Simulation summary

a free-standing (001) film of 3 cation layers cut from polar orthorhombic (Pca21) ZrO2, polar axis c, with 1 × (OH⁻ added on the positive face and H⁺ added on the negative face) per 27 Å² cell / r2SCAN+rVV10 (remark: not checked against measurements; the bare film is only metastable) / total-energy change per pair of compensating surface charges, relative to the bare film, with H2O consumed (negative if favored) -3.418 eV
bare Ti(0001), ordered monolayer of the amine C10H6F17N (R-NH2 → RNH2*, R = 1H,1H,2H,2H-perfluorodecyl), 2.25 molecules per nm², 1 per cell / r2SCAN+rVV10 on rev-vdW-DF2 geometries (remark: not checked against measurements; r2SCAN+rVV10's magnetism here may be an artefact) / Φ_bare 4.63 eV
the reactant complex of the gas-phase protolysis HfI4 + CH3CH(CH3)OH → Hf(CH3CH(CH3)O)I3 + HI, singlet / ωB97X-D3(BJ) / r_Hf–I (bond cleaved in the reaction) 2.72 Å / Mayer bond order of the Hf–I bond broken in the reaction 1.01 / r_H–O (bond cleaved in the reaction) 0.97 Å / Mayer bond order of the H–O bond broken in the reaction 0.92 / r(Hf–O) for the bond made in the reaction 2.26 Å / Hf-O Mayer bond order (bond formed by the reaction) 0.37
amorphous InGaZnO4 (cooled at 3 K/ps), In atom (neighbours O at 2.07, 2.16, 2.23 and 2.24 Å; nearest metal In at 3.17 Å; 1.92 Å from the defect) with the most spin in its sphere at an O vacancy holding one H (charge 0; as H on metal; the missing O was bonded to 2 In and 1 Zn; nearest metals In at 1.9 Å, In at 2.1 Å, Zn at 2.1 Å, Ga at 3.3 Å and Zn at 3.4 Å) / DFT-r2SCAN (remark: not checked against measurements; a learned potential made the glass; it may ionize in a larger cell; this method's Ga and In couplings were 30 to 70% too small in two measured radicals; the isotropic part lacks core polarization; this form is never the stable one in HSE06) / Fermi contact term for ¹¹⁵In 3457 MHz / ¹¹⁵In hyperfine coupling tensor principal component (smallest in magnitude) 3403 MHz / principal hyperfine parameter A_ii of ¹¹⁵In (second largest in magnitude) 3409 MHz / strongest principal hyperfine coupling to the indium-115 nucleus 3559 MHz
a-GaZnO (Ga:Zn = 1:1), O atom (bonded to 2 Ga and 1 Zn; 3.23 Å from the defect) (the lower in coupling of 2 such) at an O vacancy with one H 2.4 Å away (charge -1; as H on metal; the missing O was bonded to 1 Ga and 2 Zn; the metals nearest to the vacant site are Ga at 1.4 Å, Zn at 1.6 Å, Zn at 1.7 Å, Ga at 3.3 Å and Ga at 3.4 Å) / LAK on r2SCAN geometries (remark: such values missed their lab check; a learned potential made the glass; metals trap two of the electrons) / ¹⁷O quadrupole coupling C_Q (eQV_zz/h) 4.56 MHz
gas-phase silylation reaction SiBr4 + SiH2Cl2 → SiHCl2SiBr3 + HBr / r2SCAN-D4//ωB97X-D3(BJ) (remark: not checked against measurements) / enthalpy change of the reaction at 298 K 74.3 kJ mol⁻¹
a-Y2Si2O7, reaction Y-O + NH3 → Y-NH2 + H-O of one molecule with one Y-O bond, for a single typical 2.3 Å bond, target Y 7-fold coordinated by O, leaving O 4-fold by Y at 98°, 105° and 125° to the bond / r2SCAN on r2SCAN+rVV10 geometries (remark: the same calculation in r2SCAN+rVV10 missed its lab check on reaction energies; a learned potential made the glass; other bonds change too; the search is unsure in glasses with a metal; the attacked bond doesn't fully break) / ΔE_rxn (vs. free molecule + empty glass, negative = favourable) 1.13 eV
Cu(110) with no preadsorbed species, band of the antisymmetric Si-C stretch of CH3 bonded to Si (mixed with the rock of CH3 bonded to Si; one mode per cell) at the reacting site after the step SiMe3(NMe2) → SiMe3* + NMe2*, supercell cross-section 1.1 nm² / rev-vdW-DF2 (remark: the product may have lower forms) / average length of the stretching bonds 1.900 Å
reaction Co(tmeda)Cl2* → Co(CH3N(CH2)CH2CH2N(CH3)CH3)Cl2* + H* on Si-terminated CoSi2(111), tmeda: tetramethylethylenediamine / RPBE//rev-vdW-DF2 (remark: this method puts whole depositions too far uphill) / ΔE of reaction with adsorbates at infinite separation 0.35 eV
Al4Sb3As (P-43m), interstitial Ag, an ordered alloy / DD-RSH-CAM / shortest Ag–Al bond length, q = +1 2.78 Å / shortest Ag–Al bond length, q = 0 2.80 Å
8-cation-layer free-standing (100) slab of NaCl-type ZnO (Fm-3m), 2×2 slab, coverage of 2 HF per 36 Å² on each face / LDA on r2SCAN+rVV10 geometries (remark: not checked against measurements) / γ_surf (mean of both faces, relative to the crystal and free HF at 0 K) -0.41 J/m2 / formation energy from bulk wurtzite (P63mc) and free HF molecules at 0 K 158.5 meV per cation / polymorph energy of the parent crystal versus bulk wurtzite (P63mc) 216.6 meV per cation / total-energy change on adsorption per HF added to the pristine slab (negative if stabilizing) -1.561 eV
N_O near the a-Al2O3/a-InGa3Zn2O8 interface, 0.2 Å from interface 1 on the amorphous InGa3Zn2O8 side / DFT-r2SCAN (remark: one site in one model; a metastable level in HSE06; the glass itself may hold the carrier; includes a wider rearrangement of the stack; the same calculation in HSE06 missed its lab check) / (+2/+1) charge transition level above the a-InGa3Zn2O8 VBM 1.45 eV
tantalum nitride (P-6m2), Bi diffusion by exchange with a vacancy, substitutional on the Ta site, paired with V_Ta / RPBE on r2SCAN geometries (remark: not checked against measurements; a structure wasn't relaxed in its final electronic state) / impurity–vacancy binding energy (positive if attractive) 0.87 eV
amorphous InGaZnO_x (In/Ga/Zn molar ratio 1/2/1), Ga atom (bonded to 4 O at 1.85 to 1.91 Å) (the higher in coupling of 2 such), pristine, quenched model 5 / LAK on r2SCAN geometries (remark: such values missed their lab check; a learned potential made the glass) / ⁷¹Ga quadrupole coupling C_Q (eQV_zz/h) 21.9 MHz
vacuum-separated HfO2 (001) slab containing 6 cation planes and constructed from the tetragonal structure (space group P42/nmc), orientation referred to a 3.6 Å × 3.6 Å × 5.2 Å cell, in-plane strain ε_xx = ε_yy = +3%, uncovered faces / r2SCAN+rVV10 (remark: not checked against measurements; it may have no barrier to the lower form; only metastable) / mean bond length of surface oxygen with 2 cation neighbours 2.02 Å / mean Bader charge of 2-coordinate oxygen at the surface -1.28 e / mean bond length of surface oxygen with 3 cation neighbours 2.07 Å / mean Bader charge of 3-coordinate oxygen at the surface -1.31 e
Ru2Al3 (I4/mmm), Re substituting for Ru / DFT-r2SCAN (remark: not checked against measurements) / heat of solution of rhenium (references: bulk Re and bulk Ru) 1.85 eV
zincblende zinc telluride, Si substituting for Te, defect charge -2, concentration 1e20 cm⁻³, carrier-phonon scattering not included / r2SCAN + T-matrix and Boltzmann transport (remark: this method missed its lab check on dopants that give free carriers; the defect's scattering is probably a little low; the change in the bonds probably reaches beyond the atoms calculated) / average rate of phonon scattering by defects at 0.5 THz from bond-stiffness changes alone 0.020 ns⁻¹ / average rate of phonon scattering by defects at 1 THz from bond-stiffness changes alone 1.1 ns⁻¹ / average rate of phonon scattering by defects at 1.5 THz from bond-stiffness changes alone 34 ns⁻¹ / average rate of phonon scattering by defects at 2 THz from bond-stiffness changes alone 24 ns⁻¹
O vacancy with added H and F near the interface of GeO2 on Ge(001), 0.4 Å from interface 1 on the amorphous GeO2 side / DFT-HSE06 (remark: one site in one model; one charge is only metastable; this method missed its lab check) / +2/+1 trap level above the germanium valence band edge 1.04 eV / +1/0 trap level above the germanium valence band edge -0.99 eV
a-InZnO (In:Zn = 5:1), O atom (bonded to 3 In and 1 Zn at 2.04 to 2.45 Å), pristine, quenched model 4 / r2SCAN with semicore states (remark: such values missed their lab check; a learned potential made the glass) / ¹⁷O quadrupole coupling C_Q (eQV_zz/h) 4.33 MHz
a-Y2O3, reaction Y-O + HBr → Y-Br + H-O of one molecule with one Y-O bond, at a typical 2.21 Å Y–O bond (attacked Y with CN = 6 to O, leaving O bound to 4 Y, angles 100°, 104° and 123° to the bond), final state / r2SCAN+rVV10 (remark: a learned potential made the glass; other bonds change too; the molecule falls apart with no barrier; the attacked bond doesn't fully break) / net atomic charge on the attacked Y (Bader) 2.16 e / atoms-in-molecules (AIM) net charge of the leaving oxygen -1.43 e / AIM charge on the bromine atom from the reactant molecule -0.76 e / Bader charge on the transferred H atom 0.62 e
carbon (Fd-3m), Co substituting for C at the 90° Shockley partial, Burgers vector 1/6⟨112⟩, line along ⟨110⟩, glide plane (111), core structure: glide set, with the double-period reconstruction, one defect per 10.1 Å of line / HSE06 on r2SCAN geometries (remark: not checked against measurements) / stable q (core site, E_F − E_V = E_g/2) 0.00 e / lowest-formation-energy charge state in the bulk crystal, E_F at midgap 0.00 e / ε(+1/0) − E_VBM,bulk at the core 0.81 eV / ε(0/-1) − E_VBM,bulk at the core 2.81 eV / ε(-1/-2) − E_VBM,bulk at the core 3.05 eV / ε(+1/0) − E_VBM in the bulk 1.86 eV
low quartz (silica), pair made of S substituting for O and S substituting for O, charge +1, spin 1/2, about C2 symmetry, nucleus: Si with 3 O at 1.59 to 1.60 Å and 1 S at 2.13 Å, 2.13 Å from the atom with the most spin, mean of 2 alike / PBEsol on HSE06 geometries (remark: the isotropic part lacks core polarization) / isotropic hyperfine interaction with the ²⁹Si nucleus 11.2 MHz / ²⁹Si anisotropic hyperfine parameter b (with A∥ = a + 2b) -0.59 MHz
solid Fe(C9H12Br)2 (C9H12Br has SMILES CC(C)(C)[c-]1ccc(Br)c1), molecular crystal in the P21/c structure, primitive cell of 4 formula units / r2SCAN+rVV10//rev-vdW-DF2 (remark: the same calculation in rev-vdW-DF2 missed its lab check on differences between like compounds) / energy of sublimation in the static-lattice approximation 125.0 kJ mol⁻¹ / Δ_subH at 298 K (approximated by static Δ_subE − 2RT) 120.0 kJ mol⁻¹
reaction SbCl2(NiPr2)(g) → SbCl2(g) + NiPr2(g) / ωB97M-V//ωB97X-D3(BJ) (remark: not checked against measurements) / dissociation energy at 0 K 2.40 eV
bare, unpassivated (100) MgO, surface Mg atom (bonded to 5 O, and to N of the adsorbate; 0.1 Å above the adsorbate-free surface's top heavy atom; one of 2 alike) beside intact adsorbed SiMe2(NMe2)2, surface concentration Γ = 0.71 nm⁻² / r2SCAN ΔSCF on r2SCAN+rVV10 geometries (remark: its lab check passed, but had no case like this) / XPS chemical shift of Mg 2p3/2 from the substrate component 0.49 eV / Mg 2p3/2 CLS in the initial-state approximation, relative to the substrate peak 0.37 eV / final-state component of the Mg 2p3/2 CLS (referenced to the substrate line) 0.12 eV
bare AlN(10-10), ordered monolayer of the carboxylic acid C7HF5O2 (R-COOH → RCOO* + H*, R = pentafluorophenyl, H* on a surface anion), 2.59 molecules per nm², 2 per cell / optB88-vdW on rev-vdW-DF2 geometries (remark: not checked against measurements) / per-molecule reaction energy ΔE_r (from the uncoated surface and gaseous reactant, ΔE_r < 0 favorable) -5.11 eV
amorphous In-Ga-Zn oxide (In:Ga:Zn = 2:1:1), O atom (bonded to 2 In, 1 Ga and 1 Zn; 3.83 Å from the defect) at an O vacancy (charge 0; the missing O was bonded to 3 In and 1 Zn; nearest metals In at 1.8 Å, Zn at 2.1 Å, In at 2.3 Å, In at 2.3 Å and Ga at 3.3 Å) / HSE06 on r2SCAN geometries (remark: such values missed their lab check; a learned potential made the glass) / ¹⁷O quadrupole coupling C_Q (eQV_zz/h) -2.93 MHz
dissociation of adsorbed AlCl3 into adsorbed AlCl2 and Cl on Al/Ir-terminated IrAl(110) with 9.8 preadsorbed F atoms per nm², cell cross-section 1.02 nm^2 / harmonic transition-state theory on r2SCAN+rVV10//rev-vdW-DF2 (remark: the same calculation in rev-vdW-DF2 missed its lab check on clean surfaces' barriers; the surface itself rearranges; the layer rearranges into a lower form than its reference; an adsorbed state may be short-lived; it may split as it lands; the layer has a lower arrangement that the search missed; counts from the reactant's rearranged layer; the search may have missed a lower arrangement of the layer; may include a further rebuilding of the surface; may be too fast, as any rise to the separated fragments isn't counted) / log₁₀ of the forward rate constant k_f (s⁻¹) at 200 °C 11.7 / log₁₀ of the forward rate constant k_f (s⁻¹) at 300 °C 11.9 / log₁₀ of the forward rate constant k_f (s⁻¹) at 400 °C 12.0
a-InZnO (In:Zn = 2:1), Zn atom (bonded to 4 O; 3.10 Å from the defect) at an O vacancy holding one H (charge +1; as H on metal; the missing O was bonded to 3 In; nearest metals In at 2.1 Å, In at 2.2 Å, In at 2.5 Å, Zn at 3.1 Å and Zn at 3.1 Å) / HSE06 on r2SCAN geometries (remark: such values missed their lab check; a learned potential made the glass; the sign means little, as η is near 1) / ⁶⁷Zn quadrupolar coupling constant C_Q -19.6 MHz
shorted KNbO3-based FeCAP (P4mm phase, (001) orientation) with Fe(001) electrodes, 17 cation layers, KO-terminated, bcc Fe strained to match the film, abrupt interfaces, single domain / LDA on r2SCAN+rVV10 geometries (remark: not checked against measurements; sensitive to the k-mesh; carriers spilled into the film in r2SCAN+rVV10, so barriers and fields reflect a pinned band edge, not the interface) / electric field across the film thickness (negative when opposing the polarisation) -2.1 MV/cm
protonolysis reaction Mo(CH3O)F5(g) + CH3OH(g) → Mo(CH3O)2F4(g) + HF(g) / transition-state theory with Eckart tunneling on ωB97M-V//ωB97X-D3(BJ) (remark: this method missed its lab check on rates) / log10 of the per-collision reaction probability at 100 °C in the high-pressure limit -12.0 / log10 of the per-collision reaction probability at 200 °C in the high-pressure limit -10.8 / log10 of the per-collision reaction probability at 300 °C in the high-pressure limit -10.0 / log10 of the per-collision reaction probability at 400 °C in the high-pressure limit -9.4
diniobium nitride (P-31m), Os substituting for N, most favorable crystallographically distinct site, rich conditions limited only by the pure elements or spontaneous vacancies, no other intermetallics or compounds included / DFT-r2SCAN (remark: not checked against measurements) / defect formation energy of dissolved Os, Nb-rich chemical potentials, bulk Os reference 4.38 eV / defect formation energy of dissolved Os, N-rich chemical potentials, bulk Os reference 7.53 eV